- triclinic ScCrTaO₇ [P1, no. 1]: r2SCAN+rVV10 mass per unit volume 4.22 g/cm^3, signed distance to the hull of all other phases (positive above) 66 meV atom⁻¹, E_coh 6.36 eV per atom
- hexagonal LaY₂H₆ [P-62m, no. 189]: r²SCAN mass per unit volume 4.89 g/cm^3, signed distance to the hull of all other phases (positive above) 238 meV atom⁻¹, E_coh 3.45 eV per atom, total DOS at the Fermi energy 0.41 per eV per atom
- triclinic In₂GeS₅ [P-1, no. 2]: r2SCAN+rVV10 mass per unit volume 4.33 g/cm^3, signed distance to the hull of all other phases (positive above) 49 meV atom⁻¹, E_coh 3.68 eV per atom
- orthorhombic SrCdHf₂O₆ [Pmc2₁, no. 26]: r²SCAN mass per unit volume 8.32 g/cm^3, signed distance to the hull of all other phases (positive above) 26 meV atom⁻¹, E_coh 6.45 eV per atom
- monoclinic La₃MoO₆ [C2/m, no. 12]: r²SCAN mass per unit volume 6.17 g/cm^3, signed distance to the hull of all other phases (positive above) 49 meV atom⁻¹, E_coh 6.69 eV per atom
- Sc4As2S3 [P21/m]: r2SCAN+rVV10 mass per unit volume 3.73 g/cm^3, signed distance to the hull of all other phases (positive above) 43 meV atom⁻¹, E_coh 5.48 eV per atom, total DOS at the Fermi energy 0.01 per eV per atom
- Er2LuC2 [P3m1]: r²SCAN mass per unit volume 9.23 g/cm^3, signed distance to the hull of all other phases (positive above) 9 meV atom⁻¹
- cubic gold (Au) [Fm-3m, no. 225]: r²SCAN mass per unit volume 18.65 g/cm^3, signed distance to the hull of all other phases (positive above) 2 meV atom⁻¹, E_coh 3.42 eV per atom, total DOS at the Fermi energy 0.27 per eV per atom; vs experimental value: density 19.3 g/cm³ (fc cubic, 293 K), cohesive energy 92 kcal/mol (evaporation energy)
- LaVAl2 [C2/m]: r²SCAN mass per unit volume 4.86 g/cm^3, signed distance to the hull of all other phases (positive above) 120 meV atom⁻¹, E_coh 4.27 eV per atom, total DOS at the Fermi energy 0.56 per eV per atom
- monoclinic LaTa₂NbN₆ [P2₁/c, no. 14]: r²SCAN mass per unit volume 8.60 g/cm^3, signed distance to the hull of all other phases (positive above) 1 meV atom⁻¹, E_coh 6.85 eV per atom
- monoclinic Bi₄Te₅ [P2₁/m, no. 11]: r2SCAN+rVV10 mass per unit volume 7.78 g/cm^3, signed distance to the hull of all other phases (positive above) 11 meV atom⁻¹, E_coh 2.76 eV per atom, total DOS at the Fermi energy 0.01 per eV per atom
- SrLaFe4Si4 [P4/mmm]: r²SCAN mass per unit volume 5.38 g/cm^3, signed distance to the hull of all other phases (positive above) 73 meV atom⁻¹, E_coh 4.67 eV per atom, total DOS at the Fermi energy 0.47 per eV per atom
- orthorhombic Ho₄Ga₂AlSi₂ [Amm2, no. 38]: r²SCAN mass per unit volume 7.66 g/cm^3, signed distance to the hull of all other phases (positive above) 28 meV atom⁻¹, total DOS at the Fermi energy 0.54 per eV per atom
- tetragonal Ta₃S₂ [I4/mmm, no. 139]: r²SCAN mass per unit volume 11.16 g/cm^3, E_coh 6.69 eV per atom, total DOS at the Fermi energy 0.343 per eV per atom
- orthorhombic Ba₂AgTaO₅ [Cmmm, no. 65]: r²SCAN mass per unit volume 7.31 g/cm^3, signed distance to the hull of all other phases (positive above) 40 meV atom⁻¹, E_coh 5.92 eV per atom
- orthorhombic LaFe₂GeC [Cmcm, no. 63]: r²SCAN mass per unit volume 6.98 g/cm^3, signed distance to the hull of all other phases (positive above) 109 meV atom⁻¹, E_coh 5.22 eV per atom, total DOS at the Fermi energy 0.31 per eV per atom
- rhombohedral ScVN₂ [R-3m, no. 166]: r²SCAN mass per unit volume 5.12 g/cm^3, signed distance to the hull of all other phases (positive above) 51 meV atom⁻¹
- YBO3 [R-3c]: r2SCAN+U mass per unit volume 4.13 g/cm^3
- triclinic SrTaSO₇ [P-1, no. 2]: r²SCAN mass per unit volume 4.99 g/cm^3, signed distance to the hull of all other phases (positive above) 49 meV atom⁻¹, E_coh 5.75 eV per atom
- monoclinic CuFeVO₅ [C2/c, no. 15]: r²SCAN mass per unit volume 4.46 g/cm^3, signed distance to the hull of all other phases (positive above) 37 meV atom⁻¹, E_coh 5.22 eV per atom
- orthorhombic Y₃CrN₅ [Pnma, no. 62], without spin polarization: r²SCAN mass per unit volume 5.03 g/cm^3, E_coh 5.82 eV per atom
- monoclinic Na₃LuBr₆ [C2/m, no. 12], without spin polarization: r2SCAN+rVV10 mass per unit volume 4.07 g/cm^3, E_coh 3.59 eV per atom
- monoclinic Ni₆Ir [C2/m, no. 12]: r²SCAN mass per unit volume 11.56 g/cm^3, signed distance to the hull of all other phases (positive above) 7 meV atom⁻¹, E_coh 5.00 eV per atom, total DOS at the Fermi energy 0.96 per eV per atom
- monoclinic SrCoMnN₂ [C2, no. 5]: r²SCAN mass per unit volume 5.52 g/cm^3, signed distance to the hull of all other phases (positive above) 119 meV atom⁻¹, E_coh 4.42 eV per atom
- monoclinic hafnium oxynitrate (HfO(NO₃)₂) [P2₁, no. 4]: r2SCAN+rVV10 mass per unit volume 3.89 g/cm^3, signed distance to the hull of all other phases (positive above) 36 meV atom⁻¹, E_coh 4.92 eV per atom
- orthorhombic Li₁₃Ti₁₅C₁₃₅ [Cmmm, no. 65]: r²SCAN mass per unit volume 2.65 g/cm^3, signed distance to the hull of all other phases (positive above) 32 meV atom⁻¹, E_coh 7.03 eV per atom, total DOS at the Fermi energy 0.15 per eV per atom
- MnCo2Ga3 [P4/mmm]: r²SCAN mass per unit volume 8.52 g/cm^3, signed distance to the hull of all other phases (positive above) 51 meV atom⁻¹, E_coh 3.71 eV per atom, total DOS at the Fermi energy 0.45 per eV per atom
- Tm3ScS6 [C2/m]: r²SCAN mass per unit volume 5.20 g/cm^3, signed distance to the hull of all other phases (positive above) 9 meV atom⁻¹
- Mn4Ir2Zn2C [P4/mmm]: r²SCAN mass per unit volume 10.64 g/cm^3, signed distance to the hull of all other phases (positive above) 101 meV atom⁻¹, E_coh 4.38 eV per atom, total DOS at the Fermi energy 0.50 per eV per atom
- triclinic Ba₂AgC [P-1, no. 2]: r²SCAN mass per unit volume 4.91 g/cm^3, signed distance to the hull of all other phases (positive above) 21 meV atom⁻¹, E_coh 3.81 eV per atom, total DOS at the Fermi energy 0.63 per eV per atom
- monoclinic La₂NbO₄ [Cm, no. 8]: r²SCAN mass per unit volume 6.61 g/cm^3, signed distance to the hull of all other phases (positive above) 99 meV atom⁻¹, total DOS at the Fermi energy 0.11 per eV per atom
- triclinic Mg₂Al₄ZrSiN₈ [P1, no. 1]: r²SCAN mass per unit volume 3.56 g/cm^3, E_coh 5.63 eV per atom